Compound  Case  Functional  Remark  Result
β-Si3N4(0001) with NH2 and NH coverages of 6.0 and 6.0 nm⁻²  band of the symmetric N-H stretch of weakly hydrogen-bonded NH2 bonded to Si (9 modes per cell), cell area 1.5 nm²  GGA-PBEsol  -  average length of the bonds undergoing the stretching vibration 1.023 angstrom
hydroxylated m-HfO2(-111) with 2.3 terminal and 2.3 bridging OH groups per nm²  band of the O-H stretch of OH bonded to Hf (one mode per cell) at the reacting site after the step (O)2HfCl2* + H2O → (O)2HfCl(OH)* + HCl (earlier: HfCl4 binds at O-H and loses Cl as HCl, then the grafted group loses Cl as HCl to another O-H), cell area 1.3 nm²  r2SCAN+rVV10  the product may have lower forms  average length of the bonds undergoing the stretching vibration 0.962 angstrom; Cartesian spring constant between the bonded atoms along the internuclear axis 49.6 eV/Å²
α-cristobalite SiO2(101) surface with 4.9 NH2/nm²  band of the Hf-N stretch of N bonded to two C and Hf (mixed with the rock of CH3 bonded to C; rock of CH3 bonded to N; 2 modes per cell) at the reacting site after the step N-H* + Hf(NEtMe)4 → N-Hf(NEtMe)3* + HNEtMe, cell area 1.6 nm²  GGA-PBEsol  one of several forms of this termination; the product may have lower forms  average length of the bonds undergoing the stretching vibration 2.065 angstrom
bare Co(0001)  band of the Co-S stretch of S bonded to C and three Co (mixed with the motion of the slab's own bonds; one mode per cell) at the reacting site after the step EtSH → SEt* + H* (EtSH dissociates at a bond to H), 0.8 nm² cell  rev-vdW-DF2  the product may have lower forms  average length of the bonds undergoing the stretching vibration 2.164 angstrom
hydroxyl-covered wurtzite-type ZnO(0001) with 5.6 bridged OH groups per nm²  band of the Mo-O stretch of O bonded to Mo (one mode per cell) at the reacting site after the step O-H* + MoO2Cl2 → O-MoO2Cl* + HCl, cell area 1.1 nm²  r2SCAN+rVV10  the slab has an unscreened polarization field; the product may have lower forms  average length of the bonds undergoing the stretching vibration 1.690 angstrom; Cartesian spring constant between the bonded atoms along the internuclear axis 49.4 eV/Å²
(2×1) reconstruction of clean Si(001)  band of the antisymmetric Si-Cl stretch of Cl bonded to Si (one mode per cell) at the reacting site after the step SiH2Cl2(g) → SiHCl2* + H* (at the two atoms of one dimer (bare Si and bare C)), cell area 2.4 nm²  rev-vdW-DF2  the product may have lower forms  average length of the bonds undergoing the stretching vibration 2.071 angstrom
clean Si0.25Ge0.75(001)-2×1  band of the Si-Si stretch of SiH2 bonded to two Si (mixed with the Si-Si stretch of SiH3 bonded to Si; motion of the slab's own bonds; one mode per cell) at the reacting site after the step Si2H6(g) → Si2H5* + H* (at the two atoms of one dimer (bare Si and bare Si)), cell area 2.5 nm²  rev-vdW-DF2  the product may have lower forms  average length of the bonds undergoing the stretching vibration 2.347 angstrom
otherwise H-saturated Ge(110) surface  band of the symmetric Ge-H stretch of GeH3 bonded to Ge (one mode per cell) at the reacting site after the step GeH4(g) → GeH3* + H* (at two bonded surface atoms (bare Ge and bare Ge)), cell area 1.4 nm²  GGA-PBEsol  the product may have lower forms  average length of the bonds undergoing the stretching vibration 1.539 angstrom
hydroxylated α-Al2O3(0001), with 15.3 bridging OH per nm²  band of the O-H stretch of hydrogen-bonded OH bonded to two Al and Mo (the lower in wavenumber of 2 such; one mode per cell) at the reacting site after the step O-H* + MoOCl4 → O-MoOCl3* + HCl, 1.4 nm² cell  rev-vdW-DF2  the product may have lower forms  average length of the bonds undergoing the stretching vibration 0.997 angstrom
amorphous InGaZnO4 surface model (OH coverage = 6.9 nm⁻²)  band of the O-H stretch of OH bonded to two Zn (the higher in wavenumber of 2 such; one mode per cell), cell area 1.2 nm²  r2SCAN+rVV10  one small patch, and a learned potential made the glass  average length of the bonds undergoing the stretching vibration 0.961 angstrom; Cartesian spring constant between the bonded atoms along the internuclear axis 50.0 eV/Å²
bare (0001)-oriented Ru  band of the symmetric N-C stretch of CH3 bonded to N (mixed with the rock of CH3 bonded to N; one mode per cell) at the reacting site before the step NMe2* + H* → HNMe2 (earlier: HNMe2 dissociates at a bond to H), cell area 1.0 nm²  r2SCAN+rVV10  -  average length of the bonds undergoing the stretching vibration 1.463 angstrom; Cartesian spring constant between the bonded atoms along the internuclear axis 18.4 eV/Å²; assigned motion's contribution to the vibrational band 57 %
hydroxylated rutile SnO2(110), with 4.7 terminal OH and 4.7 bridging OH per nm²  band of the Sn-O stretch of OH bonded to Sn (mixed with the torsion of OH bonded to Sn; 6 modes per cell), cell area 1.3 nm²  rev-vdW-DF2  -  average length of the bonds undergoing the stretching vibration 2.058 angstrom
GaN(0001) with Ga on-top site coverages θ(OH) = 0.75 and θ(H2O) = 0.25  band of the O-H stretch of hydrogen-bonded OH2 bonded to Ga (the 2nd highest in wavenumber of 5 such; one mode per cell), cell area 1.0 nm²  r2SCAN+rVV10  the slab has an unscreened polarization field  average length of the bonds undergoing the stretching vibration 1.007 angstrom; Cartesian spring constant between the bonded atoms along the internuclear axis 31.5 eV/Å²; H-bond contact distance between H and O 1.71 angstrom
hydroxyl-covered monoclinic ZrO2(-111) with 4.5 bridged OH groups per nm²  band of the antisymmetric Mo-O stretch of O bonded to Mo and Zr (2 modes per cell) at the reacting site after the step O-H* + MoO2Cl2 → O-MoO2Cl* + HCl, cell area 1.3 nm²  GGA-PBEsol  the product may have lower forms  average length of the bonds undergoing the stretching vibration 1.778 angstrom